Computed values

HSE06 run on monoclinic HfO2 (P21/c), Sc on Hf's site, in its lowest form at each charge (remark: not checked against measurements) finished: shift of the defect formation energy on -1.5% hydrostatic volume change, q = -1, Fermi level pinned at the valence band maximum = 20 meV, shift of the defect formation energy on +1.5% hydrostatic volume change, q = -1, Fermi level pinned at the valence band maximum = -5 meV, change in defect formation energy at -2% biaxial strain in the (001) plane for charge state -1, with the Fermi level at the VBM = 96 meV, change in defect formation energy at +2% biaxial strain in the (001) plane for charge state -1, with the Fermi level at the VBM = -62 meV, ΔE^f (q = -1, EF = Ev, σ ∥ [100], ε = -1%) = 42 meV, ΔE^f (q = -1, EF = Ev, σ ∥ [100], ε = +1%) = -41 meV
HSE06 run on wurtzite AlN, lithium–hydrogen defect pair (Li_{Al}–H_{i}), lowest-energy configuration for each charge state (remark: not checked against measurements) finished: shift of the defect formation energy on -1.5% hydrostatic volume change, q = -1, Fermi level pinned at the valence band maximum = 102 meV, shift of the defect formation energy on +1.5% hydrostatic volume change, q = -1, Fermi level pinned at the valence band maximum = -109 meV, change in defect formation energy at -2% biaxial strain in the (001) plane for charge state -1, with the Fermi level at the VBM = 356 meV, change in defect formation energy at +2% biaxial strain in the (001) plane for charge state -1, with the Fermi level at the VBM = -409 meV, ΔE_form (-1% strain, uniaxial stress ∥ [100], q = -1, EF at VBM, most stable orientation) = 69 meV, ΔE_form (+1% strain, uniaxial stress ∥ [100], q = -1, EF at VBM, most stable orientation) = -74 meV
PBEsol run on WC-type TaN, substitutional hydrogen on the nitrogen site (remark: a doubtful electronic state; not checked against measurements) finished: change in defect formation energy at -1.5% volumetric strain under hydrostatic deformation = 32 meV, change in defect formation energy at +1.5% volumetric strain under hydrostatic deformation = -40 meV, formation energy relative to the unstrained crystal at -2% biaxial strain in the (001) plane = 69 meV, formation energy relative to the unstrained crystal at +2% biaxial strain in the (001) plane = -153 meV, strain-induced shift in formation energy for the lowest-energy defect orientation, uniaxial stress along [100], -1% strain = -56 meV, strain-induced shift in formation energy for the lowest-energy defect orientation, uniaxial stress along [100], +1% strain = -73 meV
HSE06 run on wurtzite GaN (P63mc), As on N's site next to B on Ga's site, in its lowest form at each charge (remark: not checked against measurements) finished: shift of the defect formation energy on -1.5% hydrostatic volume change, q = +1, Fermi level pinned at the valence band maximum = 90 meV, shift of the defect formation energy on +1.5% hydrostatic volume change, q = +1, Fermi level pinned at the valence band maximum = -92 meV, change in defect formation energy at -2% biaxial strain in the (001) plane for charge state +1, with the Fermi level at the VBM = 212 meV, change in defect formation energy at +2% biaxial strain in the (001) plane for charge state +1, with the Fermi level at the VBM = -124 meV, ΔE_form (-1% strain, uniaxial stress ∥ [100], q = +1, EF at VBM, most stable orientation) = 61 meV, ΔE_form (+1% strain, uniaxial stress ∥ [100], q = +1, EF at VBM, most stable orientation) = -18 meV
HSE06 run on hexagonal La2O3, substitutional fluorine on the oxygen site, lowest-energy configuration for each charge state (remark: not checked against measurements) finished: shift of the defect formation energy on -1.5% hydrostatic volume change, q = +1, Fermi level pinned at the valence band maximum = 32 meV, shift of the defect formation energy on +1.5% hydrostatic volume change, q = +1, Fermi level pinned at the valence band maximum = -35 meV, change in defect formation energy at -2% biaxial strain in the (001) plane for charge state +1, with the Fermi level at the VBM = 125 meV, change in defect formation energy at +2% biaxial strain in the (001) plane for charge state +1, with the Fermi level at the VBM = -13 meV, ΔE_form (-1% strain, uniaxial stress ∥ [100], q = +1, EF at VBM, most stable orientation) = 42 meV, ΔE_form (+1% strain, uniaxial stress ∥ [100], q = +1, EF at VBM, most stable orientation) = 10 meV
HSE06 run on 4H-SiC, substitutional nickel on the silicon site, lowest-energy configuration for each charge state (remark: not checked against measurements) finished: hydrostatic strain-induced shift in formation energy for charge state q = 0 at ΔV/V = -1.5% = 40 meV, hydrostatic strain-induced shift in formation energy for charge state q = 0 at ΔV/V = +1.5% = -41 meV, formation enthalpy change of the defect in charge state 0 with -2% equibiaxial strain in the (001) plane = -3 meV, strain-induced shift in formation energy for the lowest-energy defect orientation, uniaxial stress along [100], -1% strain, q = 0 = -51 meV, strain-induced shift in formation energy for the lowest-energy defect orientation, uniaxial stress along [100], +1% strain, q = 0 = -53 meV
HSE06 run on diamond cubic Si (Fd-3m), Al on Si's site next to interstitial F, in its lowest form at each charge finished: hydrostatic strain-induced shift in formation energy for charge state q = 0 at ΔV/V = -1.5% = 163 meV, hydrostatic strain-induced shift in formation energy for charge state q = 0 at ΔV/V = +1.5% = -159 meV, change in defect formation energy at -2% biaxial strain in the (001) plane, most favorable orientation, charge state 0 = 264 meV, change in defect formation energy at +2% biaxial strain in the (001) plane, most favorable orientation, charge state 0 = -274 meV, strain-induced shift in formation energy for the lowest-energy defect orientation, uniaxial stress along [110], -1% strain, q = 0 = 30 meV, strain-induced shift in formation energy for the lowest-energy defect orientation, uniaxial stress along [110], +1% strain, q = 0 = -96 meV
HSE06 run on beta-Si3N4 (P63/m), Si on N's site, in its lowest form at each charge (remark: the supercell may bias an open shell's anisotropy; not checked against measurements) finished: shift of the defect formation energy on -1.5% hydrostatic volume change, q = +2, Fermi level pinned at the valence band maximum = 354 meV, shift of the defect formation energy on +1.5% hydrostatic volume change, q = +2, Fermi level pinned at the valence band maximum = -352 meV, change in defect formation energy at -2% biaxial strain in the (001) plane for charge state +2, with the Fermi level at the VBM = 1213 meV, change in defect formation energy at +2% biaxial strain in the (001) plane for charge state +2, with the Fermi level at the VBM = -1296 meV, ΔE_form (-1% strain, uniaxial stress ∥ [100], q = +2, EF at VBM, most stable orientation) = 132 meV, ΔE_form (+1% strain, uniaxial stress ∥ [100], q = +2, EF at VBM, most stable orientation) = -232 meV
HSE06 run on β-Ga2O3 (C2/m), substitutional rhodium on the gallium site, lowest-energy configuration for each charge state (remark: the supercell may bias an open shell's anisotropy; not checked against measurements) finished: shift of the defect formation energy on -1.5% hydrostatic volume change, q = +1, Fermi level pinned at the valence band maximum = 20 meV, shift of the defect formation energy on +1.5% hydrostatic volume change, q = +1, Fermi level pinned at the valence band maximum = -19 meV, change in defect formation energy at -2% biaxial strain in the (001) plane for charge state +1, with the Fermi level at the VBM = 28 meV, change in defect formation energy at +2% biaxial strain in the (001) plane for charge state +1, with the Fermi level at the VBM = 56 meV, ΔE^f (q = +1, EF = Ev, σ ∥ [100], ε = -1%) = -10 meV, ΔE^f (q = +1, EF = Ev, σ ∥ [100], ε = +1%) = 12 meV
HSE06 run on bixbyite In2O3, substitutional niobium on the indium site, lowest-energy configuration for each charge state (remark: not checked against measurements) finished: shift of the defect formation energy on -1.5% hydrostatic volume change, q = +2, Fermi level pinned at the valence band maximum = -31 meV, shift of the defect formation energy on +1.5% hydrostatic volume change, q = +2, Fermi level pinned at the valence band maximum = 30 meV, change in defect formation energy at -2% biaxial strain in the (001) plane, most favorable orientation, charge state +2, Fermi level at the VBM = 9 meV, change in defect formation energy at +2% biaxial strain in the (001) plane, most favorable orientation, charge state +2, Fermi level at the VBM = 84 meV, ΔE_form (-1% strain, uniaxial stress ∥ [110], q = +2, EF at VBM, most stable orientation) = -3 meV, ΔE_form (+1% strain, uniaxial stress ∥ [110], q = +2, EF at VBM, most stable orientation) = 4 meV
HSE06 run on alpha-quartz SiO2, substitutional mercury on the silicon site, lowest-energy configuration for each charge state (remark: a doubtful state; depends on the cell's size; not checked against measurements) finished: hydrostatic strain-induced shift in formation energy for charge state q = 0 at ΔV/V = -1.5% = 131 meV, hydrostatic strain-induced shift in formation energy for charge state q = 0 at ΔV/V = +1.5% = -126 meV, formation enthalpy change of the defect in charge state 0 with -2% equibiaxial strain in the (001) plane = 421 meV, strain-induced shift in formation energy for the lowest-energy defect orientation, uniaxial stress along [100], -1% strain, q = 0 = 32 meV, strain-induced shift in formation energy for the lowest-energy defect orientation, uniaxial stress along [100], +1% strain, q = 0 = -146 meV
HSE06 run on cubic Y2O3, substitutional nickel on the yttrium site, lowest-energy configuration for each charge state (remark: not checked against measurements) finished: shift of the defect formation energy on -1.5% hydrostatic volume change, q = +1, Fermi level pinned at the valence band maximum = -274 meV, shift of the defect formation energy on +1.5% hydrostatic volume change, q = +1, Fermi level pinned at the valence band maximum = 258 meV, change in defect formation energy at -2% biaxial strain in the (001) plane, most favorable orientation, charge state +1, Fermi level at the VBM = -347 meV, change in defect formation energy at +2% biaxial strain in the (001) plane, most favorable orientation, charge state +1, Fermi level at the VBM = 399 meV, ΔE_form (-1% strain, uniaxial stress ∥ [110], q = +1, EF at VBM, most stable orientation) = -85 meV, ΔE_form (+1% strain, uniaxial stress ∥ [110], q = +1, EF at VBM, most stable orientation) = 62 meV
HSE06 run on MgO (Fm-3m), nitrogen–vacancy defect pair (N_{O}–V_{O}), lowest-energy configuration for each charge state (remark: the supercell may bias an open shell's anisotropy; not checked against measurements) finished: hydrostatic strain-induced shift in formation energy for charge state q = 0 at ΔV/V = -1.5% = 87 meV, hydrostatic strain-induced shift in formation energy for charge state q = 0 at ΔV/V = +1.5% = -89 meV, change in defect formation energy at -2% biaxial strain in the (001) plane, most favorable orientation, charge state 0 = 123 meV, change in defect formation energy at +2% biaxial strain in the (001) plane, most favorable orientation, charge state 0 = -181 meV, strain-induced shift in formation energy for the lowest-energy defect orientation, uniaxial stress along [110], -1% strain, q = 0 = 23 meV, strain-induced shift in formation energy for the lowest-energy defect orientation, uniaxial stress along [110], +1% strain, q = 0 = -43 meV
HSE06 run on InGaZnO4 (P2/m), hydrogen–oxygen defect pair (H_{i}–O_{i}), ordered-cation model, ground-state structure for each q (remark: not checked against measurements) finished: shift of the defect formation energy on -1.5% hydrostatic volume change, q = +1, Fermi level pinned at the valence band maximum = 258 meV, shift of the defect formation energy on +1.5% hydrostatic volume change, q = +1, Fermi level pinned at the valence band maximum = -250 meV, change in defect formation energy at -2% biaxial strain in the (001) plane for charge state +1, with the Fermi level at the VBM = 11 meV, change in defect formation energy at +2% biaxial strain in the (001) plane for charge state +1, with the Fermi level at the VBM = 22 meV, ΔE^f (q = +1, EF = Ev, σ ∥ [100], ε = -1%) = 39 meV, ΔE^f (q = +1, EF = Ev, σ ∥ [100], ε = +1%) = -38 meV
HSE06 run on α-Al2O3 (R-3c), substitutional nitrogen on the oxygen site, lowest-energy configuration for each charge state (remark: not checked against measurements) finished: shift of the defect formation energy on -1.5% hydrostatic volume change, q = -1, Fermi level pinned at the valence band maximum = 78 meV, shift of the defect formation energy on +1.5% hydrostatic volume change, q = -1, Fermi level pinned at the valence band maximum = -78 meV, change in defect formation energy at -2% biaxial strain in the (001) plane for charge state -1, with the Fermi level at the VBM = 122 meV, change in defect formation energy at +2% biaxial strain in the (001) plane for charge state -1, with the Fermi level at the VBM = -331 meV, ΔE_form (-1% strain, uniaxial stress ∥ [100], q = -1, EF at VBM, most stable orientation) = 9 meV, ΔE_form (+1% strain, uniaxial stress ∥ [100], q = -1, EF at VBM, most stable orientation) = -66 meV
HSE06 run on zinc blende SiGe (F-43m), phosphorus–vacancy defect pair (P_{Ge}–V_{Si}), ordered alloy, ground-state structure in each charge state (remark: the spin is unsure; not checked against measurements) finished: shift of the defect formation energy on -1.5% hydrostatic volume change, q = -1, Fermi level pinned at the valence band maximum = -154 meV, shift of the defect formation energy on +1.5% hydrostatic volume change, q = -1, Fermi level pinned at the valence band maximum = 131 meV, change in defect formation energy at -2% biaxial strain in the (001) plane, most favorable orientation, charge state -1, Fermi level at the VBM = -438 meV, change in defect formation energy at +2% biaxial strain in the (001) plane, most favorable orientation, charge state -1, Fermi level at the VBM = -8 meV, ΔE_form (-1% strain, uniaxial stress ∥ [110], q = -1, EF at VBM, most stable orientation) = -182 meV, ΔE_form (+1% strain, uniaxial stress ∥ [110], q = -1, EF at VBM, most stable orientation) = -31 meV